Calculated properties

[r2SCAN] RhPTe [P21/c]: electron effective mass along [010] = 0.47 m0, electron effective mass along a direction 5° from [100] = 0.63 m0, electron m* at 5° relative to the a–b plane normal = 0.90 m0
[r2SCAN] lithium vanadium telluride (LiVTe2) [C2/m]: free-carrier plasma frequency = 1.76 eV, Fermi-surface rms average of v_F = 2.98 ×10⁵ m/s, figure of merit ρ_0λ = 52.3 ×10⁻¹⁶ Ω m², lowest Drude plasma frequency = 1.01 eV, maximum plasma frequency = 2.09 eV, ρ × λ (best axis) = 37.1 ×10⁻¹⁶ Ω m²